Calculations on AuNi7 in Fm-3m, No. 225 with HSE06 yield a calculated band-gap energy of 0.00 eV.

Calculations on Cr2MnZr in F-43m, No. 216 with HISS yield a calculated band-gap energy of 0.00 eV.

With HSE06, we obtain for Ca2Cu3Sn in R-3m, No. 166 a calculated band-gap energy of 0.00 eV.

Calculations on Sb2Zn in Pna21, No. 33 with GAM yield a calculated band-gap energy of 0.53 eV.

With AM05, we obtain for Co3GaMg2 in R-3m, No. 166 ((0001) plane strained biaxially by -2%) a calculated band-gap energy of 0.00 eV.

With HSE06, we obtain for BaCuMg2 in R3m, No. 160 a calculated band-gap energy of 0.00 eV.

With PBEsol, we obtain for RbICl2 (rubidium dichloroiodide) in P63/mmc, No. 194 a calculated band-gap energy of 2.21 eV.

With optB88-vdW, we obtain for AgHfPdSi2 in I-4m2, No. 119 a calculated band-gap energy of 0.00 eV.

In the lab, unstrained BiPO4 (phase not stated) shows a band gap of 3.7 eV. With WC, we obtain for BiPO4 (bismuth phosphate) in I41/a, No. 88 (in the BiVO4 lattice) a calculated band-gap energy of 2.98 eV.

Calculations on L12 AgPt3 ((001) plane strained biaxially by +0.8%) with HSE06 yield a calculated band-gap energy of 0.00 eV.

Calculations on Mg2Se3Sn2Te in Cm, No. 8 ((100) plane strained biaxially by -1%) with CAM-B3LYP yield a calculated band-gap energy of 2.71 eV.

Calculations on As7Ga2In5 in I-4m2, No. 119 with B1WC yield a calculated band-gap energy of 0.35 eV.